TiCu (P4/nmm), under biaxial strain of -4.5% in the (001) plane | EAM (force field) | ΔE vs. the undeformed cell 12.42 meV per atom | mean in-plane stress σ∥ (positive = tensile) -2.426 GPa
anatase titanium dioxide, sheared by +3% between the [110] and [001] axes | GFN1-xTB (tight binding) | ΔE vs. the undeformed cell 1.105 meV per atom | τ 1.240 GPa
Sn4S3Se5 (Cm), +2% biaxial strain in the (100) plane | PBE+D3(BJ) | ΔE vs. the undeformed cell 6.987 meV per atom | mean in-plane stress σ∥ (positive = tensile) 2.209 GPa
VNiSi (F-43m), +2.25% shear strain between [001] and [110] | SevenNet-l3i5 (machine-learned potential) | ΔE vs. the undeformed cell 1.287 meV per atom | τ 1.343 GPa
Pt2GeSi (Pmc21), under biaxial strain of +1.5% in the (001) plane | MACE-MPA-0 (machine-learned potential) | ΔE vs. the undeformed cell 4.709 meV per atom | mean in-plane stress σ∥ (positive = tensile) 3.078 GPa
Sn3Ge2 (P4/mbm), under uniaxial strain of +0.5% in the [110] direction | GFN1-xTB (tight binding) | ΔE vs. the undeformed cell 0.037 meV per atom | longitudinal stress in uniaxial tension (+) or compression (−) 0.449 GPa
ScCu2InO4 (P-3m1), +2% (0001) biaxial strain, out-of-plane dimension fixed | MACE-MPA-0 (machine-learned potential) | ΔE vs. the undeformed cell 7.928 meV per atom | mean in-plane stress σ∥ (positive = tensile) 4.402 GPa
magnesium arsenide (Mg3As2) (Pn-3m), under biaxial strain of +0.8% in the (001) plane | GGA-PBEsol | ΔE vs. the undeformed cell 0.957 meV per atom | mean in-plane stress σ∥ (positive = tensile) 0.812 GPa